{"compound": "gaseous HfCpCl⁻", "system": "anion of: chloro(cyclopentadienyl)hafnium", "method": "ωB97M-V//ωB97X-D3(BJ)", "ground-state spin multiplicity": 2}
{"compound": "gaseous ReH2⁻", "system": "anion of: rhenium dihydride", "method": "ωB97M-V//ωB97X-D3(BJ)", "ground-state spin multiplicity": 5}
{"compound": "gaseous Ru(C6H6)", "method": "ωB97M-V//ωB97X-V", "ground-state spin multiplicity": 3}
{"compound": "gaseous IrH(acac)Cl", "system": "acac: acetylacetonate", "method": "ωB97M-V//ωB97X-D3(BJ)", "ground-state spin multiplicity": 1}
{"compound": "gaseous ZrCl(NMe2)2⁺", "system": "cation of: chlorobis(dimethylamido)zirconium", "method": "ωB97M-V//ωB97X-D3(BJ)", "ground-state spin multiplicity": 1}
{"compound": "gaseous Co(PF3)2⁻", "system": "anion of: bis(trifluorophosphine)cobalt", "method": "ωB97M-V//ωB97X-D3(BJ)", "remark": "a ground state's spin is unsure; spin-contaminated", "ground-state spin multiplicity": 1}
{"compound": "gaseous IrF2Cl⁻", "system": "anion of: chlorodifluoroiridium", "method": "ωB97M-V//ωB97X-D3(BJ)", "remark": "a ground state's spin is unsure", "ground-state spin multiplicity": 2}
{"compound": "gaseous RuO⁻", "system": "anion of: ruthenium monoxide", "method": "ωB97M-V//ωB97X-D3(BJ)", "ground-state spin multiplicity": 4}
{"compound": "gaseous IrI(CO)3⁺", "system": "cation of: tricarbonyliodoiridium", "method": "ωB97M-V//ωB97X-D3(BJ)", "ground-state spin multiplicity": 2}
{"compound": "gaseous MoOF", "system": "name: fluorooxomolybdenum", "method": "ωB97M-V//ωB97X-D3(BJ)", "ground-state spin multiplicity": 4}
{"compound": "gaseous Ru(allyl)I(CO)3", "system": "name: (allyl)tricarbonyliodoruthenium", "method": "ωB97M-V//ωB97X-D3(BJ)", "ground-state spin multiplicity": 1}
{"compound": "gaseous HfHCl2⁻", "system": "anion of: dichlorohydridohafnium", "method": "ωB97M-V//ωB97X-D3(BJ)", "ground-state spin multiplicity": 1}